Calculated properties

wurtzite GaN (P63mc), interstitial Co, charge +1, spin 1, about C3v symmetry, nucleus: Co with 6 N at 2.13 to 2.41 Å and 6 Ga at 2.26 to 2.56 Å, part of the defect and with the most spin by PBEsol on HSE06 geometries (remark: transition-metal guests' couplings missed their lab check; the orbital term is left out, and may be large) => isotropic hyperfine coupling constant of ⁵⁹Co -127 MHz, anisotropic ⁵⁹Co hyperfine parameter b (A∥ = a + 2b) -15.9 MHz
monoclinic HfO₂ (P2₁/c, monoclinic), Coᵢ, charge +2, spin 1/2, about Ci symmetry, nucleus: Co with 4 O at 1.87 to 1.89 Å and 2 Hf at 2.53 Å, part of the defect and with the most spin by DD-PBE0 on HSE06 geometries (remark: transition-metal guests' couplings missed their lab check; the orbital term is left out, and may be large) => isotropic hyperfine coupling constant of ⁵⁹Co 210 MHz, anisotropic ⁵⁹Co hyperfine parameter b (A∥ = a + 2b) 165 MHz
4H-SiC (P6₃mc, hexagonal), Co_Si, 4H polytype, charge -1, spin 2, on the hexagonal site of Si, about Cs symmetry, nucleus: Co with 4 C at 1.98 to 2.00 Å, part of the defect and with the most spin by DD-PBE0 on HSE06 geometries (remark: transition-metal guests' couplings missed their lab check; the ground state is unsure; the orbital term is left out, and may be large) => isotropic hyperfine coupling constant of ⁵⁹Co -80.1 MHz, anisotropic ⁵⁹Co hyperfine parameter b (A∥ = a + 2b) 40.4 MHz
diamond cubic Si (Fd3̄m, cubic), Co_Si, charge 0, spin 1/2, about C3v symmetry, nucleus: Co with 4 Si at 2.31 to 2.33 Å, part of the defect and with the most spin by DD-PBE0 on HSE06 geometries (remark: transition-metal guests' couplings missed their lab check; not fully relaxed; may be spin-contaminated; the orbital term is left out, and may be large) => isotropic hyperfine coupling constant of ⁵⁹Co -53.7 MHz, anisotropic ⁵⁹Co hyperfine parameter b (A∥ = a + 2b) 83.3 MHz
wurtzite ZnO (P6₃mc, hexagonal), Co_Zn, charge 0, spin 3/2, about C3v symmetry, nucleus: Co with 4 O at 1.97 to 1.99 Å, part of the defect and with the most spin by r2SCAN on HSE06 geometries (remark: transition-metal guests' couplings missed their lab check; the orbital term is left out, and may be large; in a test radical the isotropic part was over 25% off the all-electron value) => isotropic hyperfine coupling constant of ⁵⁹Co -125 MHz, anisotropic ⁵⁹Co hyperfine parameter b (A∥ = a + 2b) -3.31 MHz
beta-Ga₂O₃, Co_Ga, charge +1, spin 1/2, on the Ga site with 6 O at a mean 2.00 Å, about Cs symmetry, nucleus: Co with 6 O at 1.84 to 1.95 Å, part of the defect and with the most spin by HSE06 (remark: transition-metal guests' couplings missed their lab check; the orbital term is left out, and may be large) => isotropic hyperfine coupling constant of ⁵⁹Co -106 MHz, anisotropic ⁵⁹Co hyperfine parameter b (A∥ = a + 2b) -136 MHz